{"formula": "outward diffusion of H at the Si-terminated ZrSi2(021) surface", "case": "axes c < a < b, the most weakly bound atom of an adsorbed layer of 9.8 H atoms/nm² (6 per cell), with the others left on the surface, from its most stable site 2.58 to 5.16 Å deep to that up to 2.58 Å deep", "xc": "rev-vdW-DF2", "remark": "not checked against measurements", "overall barrier (without zero-point energy) [eV]": 0.27, "zero-point correction to the barrier [eV]": -0.05, "rate prefactor (300 °C) [s⁻¹]": 8.6e+12}
{"formula": "amorphous In-Ga oxide (In:Ga = 1:5)", "case": "Ga atom (with a share of the trapped electrons; neighbours O at 1.88 and 1.92 Å; H at 1.84 Å; nearest metal In at 2.62 Å; 1.84 Å from the defect) at an O vacancy holding one H (charge -1; as H on metal; the missing O was bonded to 3 Ga; nearest metals Ga at 1.9 Å, Ga at 2.1 Å, Ga at 2.2 Å, Ga at 3.2 Å and Ga at 3.3 Å)", "xc": "r2SCAN ΔSCF", "remark": "not checked against measurements; a learned potential made the glass; metals trap two of the electrons, and in HSE06 such forms are almost never as stable as charge +1; without the cell's charged background, about 0.2 eV higher per unit of positive charge", "core-level Ga 2p binding-energy shift (relative to its element's mean in the defect-free film) [eV]": -0.62}
{"formula": "pristine (010) facet of β-phase Ga2O3", "case": "surface Ga atom (bonded to 3 O, and to O of the adsorbate; 0.1 Å below the adsorbate-free surface's top heavy atom; Ga-O 1.81 to 1.87 Å, Ga-adsorbate O 1.89 Å) beside reacted HCOOH (split into CHO2 (on Ga) and H (on O)), surface concentration Γ = 0.73 nm⁻²", "xc": "HSE06 ΔSCF on r2SCAN+rVV10 geometries", "remark": "its lab check passed, but had no case like this; the surface is metastable, as it has a lower form; other products may be lower", "core-level Ga 2p3/2 binding-energy shift (relative to the substrate's own line) [eV]": 0.84}
{"formula": "the aqueous cleavage of the Zr-O bond of Zr(OH)3-OZr(OH)3 (a cluster model of ZrO2) by water", "case": "3 further explicit waters, in pure water, hydrolysis", "xc": "r2SCAN-D4/SMD//B3LYP-D4", "remark": "this method missed its lab check; the metal has fewer neighbors than in many solids, so may react far more easily than its film; the metal may hold too few waters; ωB97M-V's barriers on metals are below measured ones; forms with a further bridge, which can be much lower, were left out", "Gibbs energy barrier at 25 °C (largest rise from the reactants or any minimum reached first) [kJ/mol]": 46.9, "log10 of the Eyring rate per bond in s⁻¹ (25 °C, in pure water)": 4.6}